Calculated properties

| Compound | Symmetry | Case | Method | Remark | Result |
|---|---|---|---|---|---|
| rhombohedral GaInZnO$_4$ | R3m | gadolinium atom occupying an indium lattice site, modeled as ordered, uncharged defects at 1E20/cm³ | HSE06 (partly with r2SCAN force constants) + T-matrix and Boltzmann transport | the same calculation in r2SCAN missed its lab check; the real, disordered material conducts heat much less well | lattice thermal conductivity perpendicular to the c axis at 300 K 25.1 W/(m K); c-axis lattice thermal conductivity κ$_L$ at 300 K 16.6 W/(m K) |
| Br_S-doped wurtzite CdS (P63mc, 6.25% of S sites, 1.2×10²¹ cm⁻³) | - | periodic impurity array (q = 0), undoped r2SCAN+rVV10 latt. params., w/o SOC | HSE06 on r2SCAN geometries | this method missed its lab check | Fermi energy measured from the top of the valence band 3.432 eV; doping-induced increase in optical bandgap 1.475 eV; optical effective mass of the conduction electrons 0.476 m0; unscreened plasma frequency 1.90 eV |
| short-circuited W(110)/Hf$_{0.5}$Zr$_{0.5}$O$_2$(001)/W(110) capacitor with a polar Pca2_1 film | - | 8 cation planes thick, ordered alloy, epitaxially strained bcc W, ideally abrupt interfaces, single polar domain, polarization with cubic fluorite as zero, directed toward the top, extra H atom between bottom-counted cation planes 6 and 7, one per 79 Å², neutral | LDA on r2SCAN+rVV10 geometries | not checked against measurements | E$_f$ of the added H vs. H$_2$ at 0 K (uncorrected) 0.55 eV |
| wurtzite Zn$_{0.67}$Mg$_{0.33}$O:In with 4.17% cation-site substitution and 2.08% of cation sites vacant for charge compensation | - | fully relaxed, single Zn$_{29}$Mg$_{16}$In$_2$O$_{48}$ SQS | DFT-LDA | not checked against measurements | lattice constant a 3.238 Å; unit-cell edge c 5.056 Å |